GaAl2NP2 (No. 44); r²SCAN; shear modulus (VRH average): 64.85 GPa; Hill-averaged Young's modulus: 162.4 GPa; Poisson's ratio (Voigt–Reuss–Hill average): 0.252; polycrystalline longitudinal sound velocity: 7.712 km s⁻¹; transverse wave speed cT in a polycrystalline solid: 4.438 km s⁻¹; ΘD (elastic): 573.1 K
ordered Rb0.5K0.5CuH2 (No. 216); r²SCAN (remark: doubtful: the cell's symmetry or starting geometry may have kept it from a lower structure); shear modulus (VRH average): 24.79 GPa; Hill-averaged Young's modulus: 62.06 GPa
CuSi2P3 (No. 8); SevenNet-l3i5 (machine-learned potential); shear modulus (VRH average): 38.13 GPa; Hill-averaged Young's modulus: 99.97 GPa; Poisson's ratio (Voigt–Reuss–Hill average): 0.311; polycrystalline longitudinal sound velocity: 6.491 km s⁻¹; transverse wave speed cT in a polycrystalline solid: 3.400 km s⁻¹; ΘD (elastic): 433.3 K
FePd3Ni2 (No. 10); SevenNet-l3i5 (machine-learned potential); shear modulus (VRH average): 60.29 GPa; Hill-averaged Young's modulus: 161.7 GPa; Poisson's ratio (Voigt–Reuss–Hill average): 0.341; polycrystalline longitudinal sound velocity: 4.953 km s⁻¹; transverse wave speed cT in a polycrystalline solid: 2.433 km s⁻¹; ΘD (elastic): 342.6 K
ordered Cs0.5Rb1.5PdSe2 (No. 8); r²SCAN; shear modulus (VRH average): 13.13 GPa; Hill-averaged Young's modulus: 34.30 GPa; mixing energy relative to Rb2PdSe2 and Cs2PdSe2 in the Immm structure: 4.889 meV/atom; Poisson's ratio (Voigt–Reuss–Hill average): 0.306; polycrystalline longitudinal sound velocity: 3.062 km s⁻¹; transverse wave speed cT in a polycrystalline solid: 1.620 km s⁻¹
In3Ga3PSb5 (No. 8); GGA-PBEsol; shear modulus (VRH average): 26.50 GPa; Hill-averaged Young's modulus: 67.58 GPa; Poisson's ratio (Voigt–Reuss–Hill average): 0.275; hardness (Vickers, empirical estimate): 4.002 GPa
KInSbH (No. 160); PET-OMat-S+D3(BJ) (machine-learned potential); shear modulus (VRH average): 11.80 GPa; Hill-averaged Young's modulus: 30.15 GPa; elastic tensor component C11: 50.48 GPa; elastic tensor component C12: 18.19 GPa; elastic tensor component C13: 10.07 GPa; elastic tensor component C33: 32.86 GPa
Sc5Sb4S (No. 71); MACE-MPA-0 (machine-learned potential); shear modulus (VRH average): 41.21 GPa; Hill-averaged Young's modulus: 102.3 GPa; highest Γ-point phonon frequency of the simulation cell: 222.1 cm⁻¹; Poisson's ratio (Voigt–Reuss–Hill average): 0.241; polycrystalline longitudinal sound velocity: 4.856 km s⁻¹; transverse wave speed cT in a polycrystalline solid: 2.836 km s⁻¹
ordered PbSn2S1.5Se1.5 (No. 164); MACE-MPA-0 (machine-learned potential); shear modulus (VRH average): 20.56 GPa; Hill-averaged Young's modulus: 54.11 GPa; elastic tensor component C11: 75.03 GPa; elastic tensor component C12: 30.39 GPa; elastic tensor component C13: 41.17 GPa; elastic tensor component C33: 64.61 GPa
Ca4Zn4AsP3H4 (No. 8); PET-OMat-S (machine-learned potential); shear modulus (VRH average): 42.17 GPa; Hill-averaged Young's modulus: 101.4 GPa; highest Γ-point phonon frequency of the simulation cell: 1343 cm⁻¹; mixing energy relative to CaZnPH and CaZnAsH in the P63mc structure: 1.801 meV/atom; Poisson's ratio (Voigt–Reuss–Hill average): 0.202; polycrystalline longitudinal sound velocity: 5.617 km s⁻¹
SnSi2N4 (No. 6); MACE-MPA-0 (machine-learned potential); shear modulus (VRH average): 66.16 GPa; Hill-averaged Young's modulus: 172.2 GPa; Poisson's ratio (Voigt–Reuss–Hill average): 0.301; hardness (Vickers, empirical estimate): 9.990 GPa; polycrystalline longitudinal sound velocity: 7.260 km s⁻¹; transverse wave speed cT in a polycrystalline solid: 3.873 km s⁻¹
Ta2TiNb12 (No. 87); SevenNet-0 (machine-learned potential); shear modulus (VRH average): 7.50 GPa; Hill-averaged Young's modulus: 22.19 GPa; elastic tensor component C11: 189.8 GPa; elastic tensor component C12: 169.5 GPa; elastic tensor component C13: 154.8 GPa; elastic tensor component C33: 205.3 GPa
Ag12Al5Ga (No. 189); PET-OMat-S (machine-learned potential); shear modulus (VRH average): 33.45 GPa; Hill-averaged Young's modulus: 89.18 GPa; elastic tensor component C11: 142.4 GPa; elastic tensor component C12: 68.52 GPa; elastic tensor component C13: 58.50 GPa; elastic tensor component C33: 145.4 GPa
BaRa3F8 (No. 221); HSE; shear modulus (VRH average): 23.27 GPa; Hill-averaged Young's modulus: 60.99 GPa; mixing energy relative to RaF2 and BaF2 in the Fm-3m structure: 2.281 meV/atom; Poisson's ratio (Voigt–Reuss–Hill average): 0.310; polycrystalline longitudinal sound velocity: 3.675 km s⁻¹; transverse wave speed cT in a polycrystalline solid: 1.927 km s⁻¹
FeCo6NiPd (No. 8); MACE-MPA-0 (machine-learned potential); shear modulus (VRH average): 87.70 GPa; Hill-averaged Young's modulus: 226.0 GPa; highest Γ-point phonon frequency of the simulation cell: 259.2 cm⁻¹; mixing energy relative to FeCo6Pd2 and FeCo6Ni2 in the C2/m structure: 6.838 meV/atom; Poisson's ratio (Voigt–Reuss–Hill average): 0.289; polycrystalline longitudinal sound velocity: 5.702 km s⁻¹
Co4NiAl5 (No. 123); MACE-MPA-0 (machine-learned potential); shear modulus (VRH average): 105.0 GPa; Hill-averaged Young's modulus: 264.8 GPa; elastic tensor component C11: 285.5 GPa; elastic tensor component C12: 135.9 GPa; elastic tensor component C13: 135.2 GPa; elastic tensor component C33: 279.0 GPa
K2ICl (P4/mmm); LDA; shear modulus (VRH average): 8.75 GPa; Hill-averaged Young's modulus: 22.66 GPa; mixing energy relative to KCl and KI in the Fm-3m structure: 60.09 meV/atom; Poisson's ratio (Voigt–Reuss–Hill average): 0.295; polycrystalline longitudinal sound velocity: 3.228 km s⁻¹; transverse wave speed cT in a polycrystalline solid: 1.741 km s⁻¹
La2Pt2GaGe5 (No. 38); SevenNet-l3i5 (machine-learned potential); shear modulus (VRH average): 19.93 GPa; Hill-averaged Young's modulus: 55.99 GPa; highest Γ-point phonon frequency of the simulation cell: 246.9 cm⁻¹; mixing energy relative to LaPtGa3 and LaPtGe3 in the I4mm structure: -8.909 meV/atom; Poisson's ratio (Voigt–Reuss–Hill average): 0.404; polycrystalline longitudinal sound velocity: 3.748 km s⁻¹
YAgSn2S4 (No. 10); GGA-PBEsol; shear modulus (VRH average): 26.46 GPa; Hill-averaged Young's modulus: 70.51 GPa; Poisson's ratio (Voigt–Reuss–Hill average): 0.332; polycrystalline longitudinal sound velocity: 4.476 km s⁻¹; transverse wave speed cT in a polycrystalline solid: 2.244 km s⁻¹; ΘD (elastic): 266.6 K
SrCaGe (No. 129); r²SCAN (remark: doubtful: the result may have an error that comes from the set-up or the analysis); shear modulus (VRH average): 21.09 GPa; Hill-averaged Young's modulus: 52.30 GPa; elastic tensor component C44: 19.57 GPa
U3RuRh2Sn3 (No. 174); PET-OMat-S (machine-learned potential); shear modulus (VRH average): 35.87 GPa; Hill-averaged Young's modulus: 98.14 GPa; highest Γ-point phonon frequency of the simulation cell: 209.6 cm⁻¹; mixing energy relative to URuSn and URhSn in the P31m structure: -8.866 meV/atom; Poisson's ratio (Voigt–Reuss–Hill average): 0.368; polycrystalline longitudinal sound velocity: 3.769 km s⁻¹
La2AsTe (No. 123); MACE-MPA-0 (machine-learned potential); shear modulus (VRH average): 33.07 GPa; Hill-averaged Young's modulus: 83.76 GPa; elastic tensor component C11: 102.0 GPa; elastic tensor component C12: 59.23 GPa; elastic tensor component C13: 16.82 GPa; elastic tensor component C33: 147.8 GPa
TiRh3In2 (No. 65); MACE-MPA-0 (machine-learned potential); shear modulus (VRH average): 42.04 GPa; Hill-averaged Young's modulus: 114.8 GPa; Poisson's ratio (Voigt–Reuss–Hill average): 0.365; polycrystalline longitudinal sound velocity: 4.488 km s⁻¹; transverse wave speed cT in a polycrystalline solid: 2.067 km s⁻¹; ΘD (elastic): 272.4 K
ordered Sc2Te1.75Se1.25 (No. 1); MACE-MPA-0 (machine-learned potential); shear modulus (VRH average): 26.09 GPa; Hill-averaged Young's modulus: 62.50 GPa; highest Γ-point phonon frequency of the simulation cell: 250.0 cm⁻¹; mixing energy relative to Sc2Te3 and Sc2Se3 in the Fddd structure: 14.24 meV/atom; Poisson's ratio (Voigt–Reuss–Hill average): 0.198; polycrystalline longitudinal sound velocity: 3.768 km s⁻¹
RhAu2Zn3 (No. 123); PET-OMAD-S (machine-learned potential); shear modulus (VRH average): 36.25 GPa; Hill-averaged Young's modulus: 100.4 GPa; elastic tensor component C11: 173.9 GPa; elastic tensor component C12: 131.9 GPa; elastic tensor component C13: 134.9 GPa; elastic tensor component C33: 155.0 GPa
Y3GaAl3N7 (No. 8); PET-MAD-S 1.6 (machine-learned potential); shear modulus (VRH average): 44.83 GPa; Hill-averaged Young's modulus: 122.2 GPa; highest Γ-point phonon frequency of the simulation cell: 762.8 cm⁻¹; Poisson's ratio (Voigt–Reuss–Hill average): 0.363; polycrystalline longitudinal sound velocity: 6.782 km s⁻¹; transverse wave speed cT in a polycrystalline solid: 3.147 km s⁻¹
Al3BAs4 (No. 8); PET-MAD-S 1.6 (machine-learned potential); shear modulus (VRH average): 52.33 GPa; Hill-averaged Young's modulus: 128.5 GPa; Poisson's ratio (Voigt–Reuss–Hill average): 0.228; hardness (Vickers, empirical estimate): 7.902 GPa; polycrystalline longitudinal sound velocity: 6.111 km s⁻¹; transverse wave speed cT in a polycrystalline solid: 3.629 km s⁻¹
ZrIrNiAl (F-43m); PET-OMat-S (machine-learned potential); shear modulus (VRH average): 28.27 GPa; Hill-averaged Young's modulus: 80.55 GPa; elastic tensor component C11: 197.5 GPa; elastic tensor component C12: 168.5 GPa; elastic tensor component C44: 44.09 GPa; Poisson's ratio (Voigt–Reuss–Hill average): 0.425
Ta2Ti5WMo4 (I4/mmm); MACE-MPA-0 (machine-learned potential); shear modulus (VRH average): 30.40 GPa; Hill-averaged Young's modulus: 85.44 GPa; highest Γ-point phonon frequency of the simulation cell: 230.6 cm⁻¹; Poisson's ratio (Voigt–Reuss–Hill average): 0.405; polycrystalline longitudinal sound velocity: 4.415 km s⁻¹; transverse wave speed cT in a polycrystalline solid: 1.762 km s⁻¹
ordered Rb0.5K0.5Au (No. 38); GGA-PBEsol; shear modulus (VRH average): 8.49 GPa; Hill-averaged Young's modulus: 22.01 GPa; Poisson's ratio (Voigt–Reuss–Hill average): 0.296; polycrystalline longitudinal sound velocity: 2.117 km s⁻¹; transverse wave speed cT in a polycrystalline solid: 1.141 km s⁻¹; ΘD (elastic): 118.2 K
Cs5AuAs2 (R-3m); PET-OMAD-S (machine-learned potential); shear modulus (VRH average): 6.53 GPa; Hill-averaged Young's modulus: 17.35 GPa; elastic tensor component C11: 29.00 GPa; elastic tensor component C12: 16.16 GPa; elastic tensor component C13: 5.35 GPa; elastic tensor component C33: 38.88 GPa
Ti3Pt2NiSi3 (No. 44); GGA-PBEsol; shear modulus (VRH average): 80.15 GPa; Hill-averaged Young's modulus: 208.7 GPa; Poisson's ratio (Voigt–Reuss–Hill average): 0.302; polycrystalline longitudinal sound velocity: 5.971 km s⁻¹; transverse wave speed cT in a polycrystalline solid: 3.181 km s⁻¹